* alpha-quartz silica (P3_221, No. 154), substitutional C impurity at the O site neighboring a substitutional Mg impurity at the Si site, defect charge +1, C1 point symmetry: HSE06 at r2SCAN's lattice smallest bond length r(C–O) at the defect centre (72-site cell, one-point Brillouin-zone sampling) 1.343 angstrom
* CoH(PF3) adsorbed on Si-terminated CoSi2(111): r2SCAN+rVV10//rev-vdW-DF2 (remark: the same calculation in rev-vdW-DF2 missed its lab check) formation energy ΔEf with respect to solid cobalt and gaseous HF, PH3 and H2 -3.82 eV
* clean TiN(100), surface N atom (bonded to 5 Ti, and to Si of the adsorbate; 0.2 Å above the adsorbate-free surface's top heavy atom) beside intact adsorbed SiHCl3, adsorbed at an areal density of 0.86/nm²: PBEsol ΔSCF on r2SCAN+rVV10 geometries (remark: its lab check passed, but had no case like this; at best metastable, as a reacted form is lower) BE(N 1s) relative to the Fermi edge with single-line experimental calibration 397.79 eV, N 1s binding energy shift relative to the substrate peak 0.36 eV
* gas-phase reaction SiClI3 → SiClI + I2: ωB97M-V//PBE0-D3(BJ) (remark: not checked against measurements) enthalpy change for the reaction at 298 K 271.8 kJ/mol
* InGaZnO4 (amorphous, quench rate = 3 K/ps), Zn atom (bonded to 4 O; 2.90 Å from the defect) at an O vacancy (charge 0; the missing O was bonded to 3 In; nearest metals In at 1.9 Å, In at 2.0 Å, In at 2.1 Å, Zn at 2.9 Å and Ga at 3.4 Å): LAK on r2SCAN geometries (remark: such values missed their lab check; a learned potential made the glass) C_Q(⁶⁷Zn) 18.6 MHz
* NiAl (Pm-3m), Pt migration by the vacancy mechanism, on Ni's site, paired with a vacancy of Ni: RPBE on r2SCAN geometries (remark: not checked against measurements; activation energies built on it missed their lab check) migration barrier in all three dimensions 2.64 eV, energy of the highest solute–vacancy exchange transition state above the lowest-energy solute–vacancy pair 2.64 eV
* gaseous W(NH2)2, name: diamidotungsten: r2SCAN-D4//ωB97X-D3(BJ) (remark: not checked against measurements; a ground state's spin is unsure) first vertical ionization energy 7.34 eV, first adiabatic ionization energy 6.38 eV, vertical electron affinity (VEA) 0.43 eV, electron affinity E(optimized neutral) − E(optimized anion) 0.46 eV
* hydroxylated (-111) surface of monoclinic HfO2 with 2.3 terminal and 2.3 bridging OH groups per nm², surface O atom (bonded to Hf, and to Hf of the adsorbate; accepting an H bond from O; level with the adsorbate-free surface's top heavy atom) beside the adsorbed product of the step O-H* + Hf(NEtMe)4 → O-Hf(NEtMe)3* + HNEtMe, adsorbed at an areal density of 0.76/nm²: HSE06 ΔSCF on r2SCAN+rVV10 geometries (remark: its lab check passed, but had no case like this; the product may have lower forms) binding energy Eb of the oxygen 1s level with respect to the vacuum level of the surface without adsorbates (calibrated to one measured line) 534.93 eV, O 1s binding energy shift relative to the substrate peak -0.27 eV
* dissociation of adsorbed CO2 into adsorbed CO and O on Mo(111): harmonic transition-state theory on rev-vdW-DF2 (remark: this method missed its lab check on barriers) log10 of the forward rate constant in s⁻¹ at 200 °C 7.4, log10 of the forward rate constant in s⁻¹ at 300 °C 8.4, log10 of the forward rate constant in s⁻¹ at 400 °C 9.1, log10 of the reverse rate constant in s⁻¹ at 300 °C, per site at unit coverages 2.6, log10 of the reactive sticking probability at 300 °C 0.0
* ZrSi (zirconium monosilicide) (Cmcm, No. 63), N in an interstitial position: PBEsol + defect scattering theory (remark: not checked against measurements; another form has nearly the same energy) orientationally averaged specific residual resistivity (dilute limit) 47.2 μΩ cm per at.%
* Si dangling bond (backed by two Si and one O) near the interface of SiO2 on Si(001) (model 3), 0.7 Å into the Si from interface 2, total charge 0, reaction: Si• + H2O → Si-OH + H: LC-ωPBE (remark: one path at one site in one model; the released atom ends up bonded, not free; an end point may not be fully relaxed; the path dips below its end; not checked against measurements) energy of the reaction-path end point relative to the neutral dangling bond and H2O at infinite separation 0.28 eV
* amorphous In-Ga-Zn oxide (In:Ga:Zn = 4:2:3), In atom (bonded to 5 O; 2.88 Å from the defect) at interstitial H (charge -1; as a hydroxyl; nearest metals In at 2.3 Å, In at 2.5 Å, Zn at 2.5 Å, In at 2.6 Å and In at 2.8 Å): HSE06 on r2SCAN geometries (remark: such values missed their lab check, which had only other elements; a learned potential made the glass; metals trap two of the electrons, and in HSE06 such forms are almost never as stable as charge +1) nuclear quadrupole interaction constant C_Q(¹¹⁵In) 133 MHz
* gaseous dmp⁺, singlet, rearranged, cation of: 3-dimethylaminopropyl radical: ωB97X-D3(BJ) ZPE 4.605 eV
* Ru(0001) slab, initially bare, with O surface coverage of 5.3 atoms per square nanometre, reaction 1/2 O2(g) → O(surface), 0.76 nm² supercell: rev-vdW-DF2//r2SCAN+rVV10 (remark: r2SCAN+rVV10 missed its lab check) average reaction energy from zero to this coverage -2.97 eV, coverage-averaged reaction energy, 4.0 nm⁻² → this coverage -2.48 eV
* clean Pt(111), reaction Hf(MeCp)2Me2 → Hf(MeCp)Me2* + MeCp* (Hf(MeCp)2Me2 = dimethylbis(methylcyclopentadienyl)hafnium), surface cell area 1.07 nm²: r2SCAN+rVV10 (remark: not checked against measurements; its electronic state is in doubt) ΔE_rxn (separated reactants → adsorbed products, surface annealed) -4.16 eV
* AlN (aluminum nitride) (P6_3mc, No. 186), WZ structure, constant hydrostatic P = 4 GPa, tension ∥ [0001], other σij relaxed, σ and ε referenced to the hydrostatic state at P: RPBE true stress at 1% elongation 3.20 GPa, true stress at 2.5% elongation 8.20 GPa, true stress at 5% elongation 16.6 GPa, true stress at 7.5% elongation 24.6 GPa, true stress at 10% elongation 31.7 GPa, true stress at 12.5% elongation 37.1 GPa
* GaN (gallium nitride) (P6_3mc, No. 186), WZ structure, constant hydrostatic P = 4 GPa, tension ∥ [2-1-10], other σij relaxed, σ and ε referenced to the hydrostatic state at P: r²SCAN lateral strain normal to both the tensile axis and [0001] at 15% elongation -5.7 %, lateral strain normal to both the tensile axis and [0001] at 17.5% elongation -6.8 %, lateral strain normal to both the tensile axis and [0001] at 20% elongation -8.0 %, lateral strain normal to both the tensile axis and [0001] at 22.5% elongation -9.6 %, lateral strain normal to both the tensile axis and [0001] at 23.8% elongation -10.5 %, lateral strain normal to both the tensile axis and [0001] at 25% elongation -11.5 %
* tetragonal zirconium trialuminide, r2SCAN-relaxed structure: HSE06 + Boltzmann transport with a constant mean free path (remark: the same calculation in r2SCAN missed its lab check; a component's sign depends on the scattering that is assumed) weak-field ordinary Hall coefficient at 295 K with the magnetic field along the a axis -1.98 ×10⁻¹⁰ m³/C, low-field ordinary Hall coefficient RH at 295 K for B ∥ c 1.29 ×10⁻¹⁰ m³/C, direction-averaged ordinary low-field Hall coefficient RH at 295 K (negative for electrons) -0.889 ×10⁻¹⁰ m³/C
* amorphous Al2O3 with 7.2 OH per nm², reaction Mo(CO)6 → Mo(CO)5* + CO at a full inhibitor layer of benzotriazole (bound by benzotriazole + OH* → C6H4N3* + H2O; 3.6 per nm²), less one molecule per cell,, 1.11 nm² cell: r2SCAN+rVV10 (remark: one patch of a glass that a learned potential made; the slab has a lower form) r‡(Mo–O) for the reacting atoms 2.86 angstrom, r‡(Mo–C) for the reacting atoms 3.38 angstrom
* Σ53 (720)[001] symmetric tilt grain boundary in diamond-cubic Si: r²SCAN (remark: from thin grains and few k-points, so it can be tenths of an eV off) highest occupied level relative to the bulk VBM -0.16 eV, lowest empty level relative to the bulk CBM -0.03 eV
* zinc blende ZnO with Mg on 16.7% of the cation sites, stress-free, one quasi-random Zn40Mg8O48 cell: r2SCAN+rVV10 (remark: not checked against measurements) lattice constant a 4.540 angstrom
* H_i in a-In-Ga-Zn-O (In:Ga:Zn = 1:2:1), structure 6, 171 atoms per cell: HSE06 + transition-state theory with r2SCAN prefactors (remark: a learned potential made the glass; the activation energy is too high, to judge by measurements) log10 diffusion coefficient (cm²/s) of the defect with charge +1 at T = 100 °C -17.9, log10 diffusion coefficient (cm²/s) of the defect with charge +1 at T = 200 °C -14.5, log10 diffusion coefficient (cm²/s) of the defect with charge +1 at T = 300 °C -12.3, log10 diffusion coefficient (cm²/s) of the defect with charge +1 at T = 400 °C -10.7
* dissociative electron attachment to gas-phase InHFCl yielding H⁻ and InFCl: CCSD(T)//ωB97X-D3(BJ) (remark: not checked against measurements) 0 K thermochemical threshold energy 2.19 eV
* polar orthorhombic (Pca21) ZrO2 with Al on 6.25% of the cation sites and compensating vacancies on 1.56% of the O sites, (001) film at -2% biaxial strain, one quasi-random Zr30Al2O63 cell, lowest unconstrained path found for polarization reversal in 32 formula units: r²SCAN (remark: not checked against measurements) activation barrier for ferroelectric switching 29.8 meV per formula unit
* R3m InGaZnO4 with 11.1% of the Zn atoms replaced by Sb (1.4×10²¹ cm⁻³), host crystal with unmixed Ga and Zn layers at its undoped r2SCAN lattice constants, regularly spaced neutral dopants, without spin-orbit effects: TASK on r2SCAN geometries (remark: the same calculation in HSE06 missed its lab check) optical effective mass along the c axis (undoped host, rigid bands, same electron concentration) 0.557 m_e, in-plane (⊥ c) electron optical mass for the rigid-band host at equal carrier concentration 0.444 m_e
* breaking of the Si-N bond in a cluster model of SiCN, Si(CH3)(NH2)2-NHSiH3, on reaction with HF2⁻ in the aqueous phase, explicit solvation by 3 further H2O, 1 mol dm⁻³ etchant, by an associative mechanism: r2SCAN-D4/SMD//B3LYP-D4 (remark: this method missed its lab check) relative Gibbs energy of the pre-reactive complex (25 °C, separated reactants as zero) 11.9 kJ/mol, Gibbs energy of activation Δ‡G for TS1 measured from the isolated reactants (formation of the Si-F bond, 25 °C) 28.7 kJ/mol, Gibbs energy change from the separated reactants to the first intermediate (adduct) at 25 °C -30.1 kJ/mol, relative Gibbs energy of the adduct INT2 (25 °C, separated reactants as zero) 40.2 kJ/mol, ΔG(INT3, adduct) vs. separated reactants at 25 °C 6.2 kJ/mol, Gibbs free energy of the fourth transition state (Si-N bond cleavage) relative to the separated reactants at 25 °C 18.2 kJ/mol
* interstitial H at the Σ5 symmetric tilt grain boundary (310)[001] in Al3Sc with the L12 (Cu3Au) structure, 1 solute atom per 1.06 nm²: RPBE (remark: not checked against measurements) solute-induced change in the work of separation per solute atom in the Rice-Wang model, solute staying where cleavage leaves it (negative = embrittling) -0.23 eV
* bare rutile TiO2(110), ordered monolayer of the phosphonic acid C8H19O3P (R-PO(OH)2 → RPO3H* + H*, R = octyl, H* on a surface anion), molecules packed at 2.61 per nm², 1 to a cell: BEEF-vdW on rev-vdW-DF2 geometries (remark: not checked against measurements; sensitive to the slab's thickness) SAM formation energy per molecule vs the unfunctionalized surface and gas-phase precursor (negative if exothermic) -2.40 eV
* gas-phase dissociation P(OMe)2 → P(OMe) + OCH3: CCSD(T)//ωB97X-D3(BJ) (remark: not checked against measurements) BDE(0 K) 3.60 eV
* M-phase (P21/c) ZrO2 (110) film with 8 layers of metal ions and vacuum on both sides, with 1 × (3 O → 2 N) substitution on each surface per 39 Å² cell: one-shot HSE06 on r2SCAN+rVV10 orbitals and geometries (remark: not checked against measurements; the k-mesh can miss a band edge) ionisation energy (mean of both faces) 5.63 eV, E_vac − E_CBM averaged over both faces 1.48 eV, theoretical electronic band gap (counting any surface states) 4.16 eV
* amorphous In-Ga-Zn oxide (In:Ga:Zn = 3:1:1), Zn atom (bonded to 4 O at 1.92 to 2.00 Å), defect-free, quenched sample 1: r2SCAN with semicore states (remark: such values missed their lab check; a learned potential made the glass; the sign means little, as η is near 1) C_Q(⁶⁷Zn) -9.7 MHz
* initially bare Pd(111), after adsorbing 3.8 H per nm², 0.79 nm² cell: r2SCAN+rVV10 (remark: its electronic state is in doubt; r2SCAN+rVV10's magnetism here may be an artefact; this method missed its lab check on level shifts) work function 5.37 eV, work-function difference, modified minus unmodified surface 0.11 eV